First-principles data

According to r²SCAN, the (100) surface of KB3CN2 (Amm2) has an electron work function of 1.6 eV.

According to r²SCAN, TiNi₁₄Si (Amm2) (remark: the magnetic order is undecided) has a maximum on-site magnetic moment of 0.79 Bohr magnetons, a volume magnetization μ0M of 0.00 T, an absolute DOS spin polarization at EF of 0.00 % and an energy of the lowest non-ferromagnetic order relative to the ferromagnetic state of -1 meV per magnetic atom.

According to HSE, ZnAlBO4 (Pnma) has a V/N of 9 Å^3/atom.

According to the study of adsorption in HSE06 (starting from r2SCAN+rVV10's structures), a (1 1 0)-oriented surface of Ag₂BeSnSe₄ (I4̄) has a hybrid-DFT (HSE06) adsorption energy for *S of 0.00 eV.

According to r2SCAN+rVV10, PtAg₂ (Cmcm) has a magnetic moment per atom of 0.0 μ_B/atom.

According to r²SCAN, a Hᵢ center in NiZnSi (F4̄3m) has a binding energy of a single interstitial H atom of -1.15 eV, a volume occupied by a single inserted H atom of 1.5 Å³ and a total magnetic moment of the cell with one extra H atom relative to the pristine cell of 0.00 Bohr magnetons.

According to r²SCAN, BaTb₂Ir₆ (P3̄m1) (remark: 4f moments left out) has a magnetic moment per atom of 0.0 μ_B/atom.

According to r²SCAN, Mo₂Sn₃₀Ge₁₅Si₁₅Sb₂ (P1) has a density of 5.05 g/cm³, an energy relative to the most stable decomposition products of 236 meV per atom and a crystal binding energy relative to isolated atoms of 3.60 eV per atom.